Calculated properties

NH2(ads) → NH(ads) + H(ads) on RuAl(110) with mixed Al/Ru termination by harmonic transition-state theory on optB88-vdW//rev-vdW-DF2 (remark: the same calculation in rev-vdW-DF2 missed its lab check on barriers) -> log10(k1/s⁻¹), forward step, T = 200 °C 7.0, log10(k1/s⁻¹), forward step, T = 300 °C 8.1, log10(k1/s⁻¹), forward step, T = 400 °C 8.9, log10 kb (s⁻¹ per site, unit coverages) at 300 °C 2.0
the reaction Mo(N(CH3)2)4* → Mo(CH3NCH2)(N(CH3)2)3* + H* on Mo(321) precovered with 6.6 CO per nm², 1.67 nm² cell by harmonic transition-state theory on r²SCAN+rVV10//rev-vdW-DF2 (remark: the same calculation in rev-vdW-DF2 missed its lab check on clean surfaces' barriers; the layer rearranges into a higher form than its reference, and a lower one may exist; may be too fast, as any rise to the separated fragments isn't counted) -> log10(k1/s⁻¹), forward step, T = 200 °C 8.2, log10(k1/s⁻¹), forward step, T = 300 °C 9.0, log10(k1/s⁻¹), forward step, T = 400 °C 9.6
CCHCHC* dissociation into CHCHC* and C* on Rh(100) by harmonic transition-state theory on optB88-vdW//rev-vdW-DF2 (remark: the same calculation in rev-vdW-DF2 missed its lab check on barriers) -> log10(k1/s⁻¹), forward step, T = 200 °C -0.9, log10(k1/s⁻¹), forward step, T = 300 °C 1.6, log10(k1/s⁻¹), forward step, T = 400 °C 3.3, log10 kb (s⁻¹ per site, unit coverages) at 300 °C 1.8
the reaction CHC(CF3)(O)O* → CHC(CF3)O* + O* on Ir(100) by harmonic transition-state theory on optB88-vdW//rev-vdW-DF2 (remark: the same calculation in rev-vdW-DF2 missed its lab check on barriers; the barrier may be too low, as DFT didn't follow the whole path) -> log10(k1/s⁻¹), forward step, T = 200 °C 12.0, log10(k1/s⁻¹), forward step, T = 300 °C 12.3, log10(k1/s⁻¹), forward step, T = 400 °C 12.4, log10 kb (s⁻¹ per site, unit coverages) at 300 °C 6.0
reaction Co(tmeda)Cl2* → Co(CH3N(CH2)CH2CH2N(CH3)CH3)Cl2* + H* on Si-terminated CoSi2(111) precovered with 5.4 CH3 per nm², 1.49 nm² cell, tmeda: tetramethylethylenediamine by harmonic transition-state theory on r²SCAN+rVV10//rev-vdW-DF2 (remark: the same calculation in rev-vdW-DF2 missed its lab check on clean surfaces' barriers; the surface itself rearranges; may be too fast, as any rise to the separated fragments isn't counted) -> log10(k1/s⁻¹), forward step, T = 200 °C 0.6, log10(k1/s⁻¹), forward step, T = 300 °C 2.7, log10(k1/s⁻¹), forward step, T = 400 °C 4.2
the reaction Al(C2H5)3* + ZrCpCl3* → Al(C2H5)3Cl* + ZrCpCl2* on Al-terminated D023-ZrAl3(110) by harmonic transition-state theory on RPBE//rev-vdW-DF2 -> log10 of the forward rate constant in site⁻¹ s⁻¹ at 200 °C and unit coverages 5.2, log10 of the forward rate constant in site⁻¹ s⁻¹ at 300 °C and unit coverages 6.6, log10 of the forward rate constant in site⁻¹ s⁻¹ at 400 °C and unit coverages 7.5, log10 kb (s⁻¹ per site, unit coverages) at 300 °C 0.3
reaction Al(N(CH3)2)3Cl* → Al(N(CH3)2)2Cl* + N(CH3)2* on Al/Cu-terminated η2-CuAl(001) (axes b < c < a) by harmonic transition-state theory on rev-vdW-DF2 (remark: this method missed its lab check on barriers; DFT didn't follow the whole path) -> log10(k1/s⁻¹), forward step, T = 200 °C 5.0, log10(k1/s⁻¹), forward step, T = 300 °C 6.4, log10(k1/s⁻¹), forward step, T = 400 °C 7.5, log10 kb (s⁻¹ per site, unit coverages) at 300 °C 3.1
the reaction Si2Cl6* → SiCl2SiCl3* + Cl* on Ni/Si-terminated NiSi(111) precovered with 5.2 Cl per nm², 1.16 nm² cell by harmonic transition-state theory on r²SCAN+rVV10//rev-vdW-DF2 (remark: the same calculation in rev-vdW-DF2 missed its lab check on clean surfaces' barriers; the barrier may be too high, as the path starts above the reactants' lowest state; the layer rearranges into a higher form than its reference, and a lower one may exist; the search may have missed a lower arrangement of the layer; may be too fast, as any rise to the separated fragments isn't counted) -> log10(k1/s⁻¹), forward step, T = 200 °C -5.4, log10(k1/s⁻¹), forward step, T = 300 °C -2.3, log10(k1/s⁻¹), forward step, T = 400 °C -0.2, log10(sr) at 300 °C, with sr the reactive sticking coefficient without blocking by the layer -15.2
HI* → H* + I* on O-precovered Ru(0001) (11.8 O/nm²), 1.02 nm² surface supercell by harmonic transition-state theory on RPBE//rev-vdW-DF2 (remark: the saddle is mainly another motion than the bond's breaking; the reactant is unbound in this method, so this means little) -> log10(k1/s⁻¹), forward step, T = 200 °C 11.1, log10(k1/s⁻¹), forward step, T = 300 °C 11.5, log10(k1/s⁻¹), forward step, T = 400 °C 11.7
decomposition SiBr3N(CH3)2* → N(CH3)2* + SiBr3* on MoSi2(110) (tetragonal, Mo/Si-terminated) by harmonic transition-state theory on RPBE//rev-vdW-DF2 (remark: an adsorbate has partly split; only an estimate, as no saddle converged) -> log10(k1/s⁻¹), forward step, T = 200 °C 1.8, log10(k1/s⁻¹), forward step, T = 300 °C 3.8, log10(k1/s⁻¹), forward step, T = 400 °C 5.2
reaction Mo((CH3)3CN)2(N(CH3)2)* → Mo((CH3)3CN)2* + N(CH3)2* on Si-terminated Mo5Si3(110) by harmonic transition-state theory on rev-vdW-DF2 (remark: this method missed its lab check on barriers) -> log10(k1/s⁻¹), forward step, T = 200 °C 11.8, log10(k1/s⁻¹), forward step, T = 300 °C 12.1, log10(k1/s⁻¹), forward step, T = 400 °C 12.3, log10 kb (s⁻¹ per site, unit coverages) at 300 °C -1.0
reaction HfH(Cp)* → HfH* + (Cp)* on Hf/N-terminated HfN(100) by harmonic transition-state theory on rev-vdW-DF2 (remark: this method missed its lab check on barriers) -> log10(k1/s⁻¹), forward step, T = 200 °C -6.7, log10(k1/s⁻¹), forward step, T = 300 °C -3.2, log10(k1/s⁻¹), forward step, T = 400 °C -0.7, log10 kb (s⁻¹ per site, unit coverages) at 300 °C 7.1
the reaction CH3CH(CH3)NH2* → CH3CH(CH3)NH* + H* on Al-terminated NiAl(100) by harmonic transition-state theory on optB88-vdW//rev-vdW-DF2 (remark: the same calculation in rev-vdW-DF2 missed its lab check on barriers) -> log10(k1/s⁻¹), forward step, T = 200 °C 7.0, log10(k1/s⁻¹), forward step, T = 300 °C 8.1, log10(k1/s⁻¹), forward step, T = 400 °C 8.9, log10 kb (s⁻¹ per site, unit coverages) at 300 °C -2.4, log10 of the reaction probability per incident gas molecule at 300 °C 0.0
conversion of cyclo[CH(SiI2)CHCHCHCH](ads) to Cp(ads) and SiI2(ads) on HfSi(210) terminated by silicon (cell setting b < c < a) by harmonic transition-state theory on RPBE//rev-vdW-DF2 -> log10(k1/s⁻¹), forward step, T = 200 °C 8.7, log10(k1/s⁻¹), forward step, T = 300 °C 9.4, log10(k1/s⁻¹), forward step, T = 400 °C 10.0, log10 kb (s⁻¹ per site, unit coverages) at 300 °C 5.2
reaction Pt(CH2)(CH3)2(Cp)* → Pt(CH3)2(Cp)* + CH2* on Pt(111) by harmonic transition-state theory on r²SCAN+rVV10//rev-vdW-DF2 (remark: the same calculation in rev-vdW-DF2 missed its lab check on barriers; an adsorbate's ring lies on the surface, and has nearly left its metal) -> log10(k1/s⁻¹), forward step, T = 200 °C 10.9, log10(k1/s⁻¹), forward step, T = 300 °C 11.3, log10(k1/s⁻¹), forward step, T = 400 °C 11.5, log10 kb (s⁻¹ per site, unit coverages) at 300 °C 5.7
Ti(CH3)Cl3* → TiCl3* + CH3* on C54-TiSi2(111) (Si-terminated) with 10.3 Cl/nm² preadsorbed, 1.36 nm² surface supercell by harmonic transition-state theory on r²SCAN+rVV10//rev-vdW-DF2 (remark: the same calculation in rev-vdW-DF2 missed its lab check on clean surfaces' barriers; the surface itself rearranges; the layer rearranges into a lower form than its reference; it may split as it lands; the layer has a lower arrangement that the search missed; counts from the reactant's rearranged layer; may include a further rebuilding of the surface; may be too fast, as any rise to the separated fragments isn't counted) -> log10(k1/s⁻¹), forward step, T = 200 °C -1.0, log10(k1/s⁻¹), forward step, T = 300 °C 1.3, log10(k1/s⁻¹), forward step, T = 400 °C 2.8